Calculated properties

crystal & system & theory & remark & result \\
\hline
amorphous SiO2 with 4.1 OH per nm² & MoF6 adsorbed on a full inhibitor layer of butylphosphonic acid (bound by BuPO3H2 + OH* → PC4H10O3* + H2O; 3.4 per nm²), less one molecule per cell,, 1.45 nm² cell & transition-state theory on optB88-vdW//r2SCAN+rVV10 & not checked against measurements; one patch of a glass that a learned potential made; the slab has a lower form; with estimated vibrations & Arrhenius activation energy for molecular desorption (400 °C) 1.04 eV; log10 of the molecular desorption rate constant in s⁻¹ at 250 °C 8.0; log10 of the molecular desorption rate constant in s⁻¹ at 400 °C 10.3; log10 of the molecular desorption rate constant in s⁻¹ at 550 °C 11.7 \\
amorphous Si3N4 with surface densities of 4.3 NH2 and 4.3 NH per nm² & (ethylcyclopentadienyl)(pyrrolyl)ruthenium adsorbed on a full inhibitor layer of acetylacetone (enol) (bound by Hacac + NH2* → C5H7O2* + NH3; 3.4 per nm²), cell footprint 1.16 nm² & transition-state theory on ωB97M-V//r2SCAN+rVV10 & not checked against measurements; one patch of a glass that a learned potential made; the slab has a lower form; with estimated vibrations & Arrhenius activation energy for molecular desorption (250 °C) 0.72 eV; log10 of the molecular desorption rate constant in s⁻¹ at 150 °C 9.4; log10 of the molecular desorption rate constant in s⁻¹ at 250 °C 11.0; log10 of the molecular desorption rate constant in s⁻¹ at 350 °C 12.1 \\
bare Ru(0001) & (cyclopentadienyl)trimethoxohafnium adsorbed on a full inhibitor layer of acetic acid (bound by AcOH → C2H3O2* + ½ H2; 7.6 per nm²), less one molecule per cell,, 1.57 nm² cell & transition-state theory on r2SCAN+rVV10 & not checked against measurements; with estimated vibrations & Arrhenius activation energy for molecular desorption (250 °C) 0.77 eV; base-10 logarithm of the Arrhenius A factor for non-dissociative desorption in s⁻¹ at 250 °C 18.3; log10 of the molecular desorption rate constant in s⁻¹ at 150 °C 9.2; log10 of the molecular desorption rate constant in s⁻¹ at 250 °C 11.0; log10 of the molecular desorption rate constant in s⁻¹ at 350 °C 12.1 \\